Crystal  System  Method  Result
Hf0.5Zr0.5O2:Ga (Pca2₁, 6.25% cation-site substitution, 1.56% of O sites vacant for charge balance)  clamped to the polar phase's (111) plane at 0% biaxial strain, in its own lowest orientation, one quasi-random Hf15Zr15Ga2O63 cell  r²SCAN+rVV10  mean Bader net atomic charge on gallium 2.01 e; mean Bader net atomic charge on hafnium 2.73 e; mean Bader net atomic charge on zirconium 2.69 e; mean Bader net atomic charge on oxygen -1.35 e
wurtzite-structure GaN containing 4.17 at.% magnesium and 4.17 at.% zirconium relative to total cations  stress-free, one quasi-random Ga44Mg2Zr2N48 cell  r²SCAN+rVV10  mean Bader net atomic charge on gallium 1.66 e; mean Bader net atomic charge on magnesium 1.69 e; mean Bader net atomic charge on zirconium 2.31 e; mean Bader net atomic charge on nitrogen -1.69 e
wurtzite-type GaN with gadolinium substituted on 16.7% of the cation sites  (0001) film at -1% biaxial strain, one quasi-random Ga40Gd8N48 cell  r²SCAN+rVV10  mean Bader net atomic charge on gallium 1.64 e; mean Bader net atomic charge on gadolinium 1.90 e; mean Bader net atomic charge on nitrogen -1.68 e
polar orthorhombic (Pca21) Hf0.5Zr0.5O2 with Ga on 6.25% of the cation sites and compensating vacancies on 1.56% of the O sites  stress-free, one quasi-random Hf15Zr15Ga2O63 cell  r²SCAN+rVV10  mean Bader net atomic charge on gallium 2.01 e; mean Bader net atomic charge on hafnium 2.73 e; mean Bader net atomic charge on zirconium 2.69 e; mean Bader net atomic charge on oxygen -1.35 e
wurtzite-structure GaN containing 8.33 at.% zinc and 8.33 at.% zirconium relative to total cations  (0001) film at 0% biaxial strain, one quasi-random Ga40Zn4Zr4N48 cell  r²SCAN+rVV10  mean Bader net atomic charge on gallium 1.66 e; mean Bader net atomic charge on zinc 1.11 e; mean Bader net atomic charge on zirconium 2.30 e; mean Bader net atomic charge on nitrogen -1.67 e
zinc blende GaN with Ca on 25% of the cation sites and Hf on 25% of the cation sites  stress-free, one quasi-random Ga24Ca12Hf12N48 cell  r²SCAN+rVV10  mean Bader net atomic charge on gallium 1.59 e; mean Bader net atomic charge on hafnium 2.27 e; mean Bader net atomic charge on calcium 1.44 e; mean Bader net atomic charge on nitrogen -1.73 e
Mg/Zr co-doped rocksalt GaN with 16.7% Mg and 16.7% Zr on the cation sites  stress-free, one quasi-random Ga32Mg8Zr8N48 cell  r²SCAN+rVV10  mean Bader net atomic charge on gallium 1.71 e; mean Bader net atomic charge on zirconium 2.38 e; mean Bader net atomic charge on magnesium 1.72 e; mean Bader net atomic charge on nitrogen -1.82 e
wurtzite-structure GaN containing 25 at.% calcium and 25 at.% silicon relative to total cations  stress-free, one quasi-random Ga24Ca12Si12N48 cell  r²SCAN+rVV10  mean Bader net atomic charge on gallium 1.64 e; mean Bader net atomic charge on calcium 1.45 e; mean Bader net atomic charge on silicon 3.11 e; mean Bader net atomic charge on nitrogen -1.96 e